compound; space group; system; observed; functional; remark; formation energy from the elements [eV per atom]
Ga4Al4P7Sb; Pm, monoclinic; -; -; PET-MAD-S 1.6 (machine-learned potential); -; -0.56
SrPbTi2O6; P4/mmm, tetragonal; -; -; MACE-MPA-0+D3(BJ) (machine-learned potential); -; -2.95
NaScNb2O6; P4/mmm; -; -; PBE; -; -2.46
Zn4S3Se; P3m1; -; -; r2SCAN+D3(BJ)-ATM; -; -0.97
PtMoSe3Te; P3m1; -; -; vdW-DF-cx; -; -0.28
VMo3Ge4Si4; Imm2, orthorhombic; -; -; PBEsol; -; -0.38
FePdNiPt; P4/mmm, tetragonal; -; -; MACE-MPA-0 (machine-learned potential); -; -0.11
Ta3NbO10; Pmm2; -; -; SevenNet-0 (machine-learned potential); -; -2.77
rock-salt SnSe; Fm-3m; -; SnSe (Pnma): formation enthalpy = -88.7 kJ/mol (298.15 K); PBE; -; -0.43
Ca2Zn3O5; Immm; -; -; PBE; -; -1.88
Pb2SnGeS4; -; freestanding sheet; -; PBE; doubtful: it includes the strain energy of another functional's geometry; -0.36
TaW2; I4/mmm; -; -; MACE-MPA-0 (machine-learned potential); -; -0.10
Rb4IrAuC4; P-3m1, trigonal; -; -; MACE-MPA-0 (machine-learned potential); -; 0.03
SrYCo14Ni3; R3m; -; -; PBE; -; -0.02
SrGeCO; R3m, rhombohedral; -; -; PBEsol; -; 0.17
SnSi3; P3m1, trigonal; -; -; PBEsol; -; 0.14